crystal	space group	functional	VRH shear modulus G [GPa]	VRH Young's modulus [GPa]	C11 [GPa]	C12 [GPa]	C13 [GPa]	C33 [GPa]
2H-SiGe	-	PET-OMAD-S (machine-learned potential)	47.14	117.4	143.6	50.17	34.61	166.8
InGaAlAs3	P3m1	GFN1-xTB (tight binding)	18.40	50.10	92.72	45.02	42.30	97.01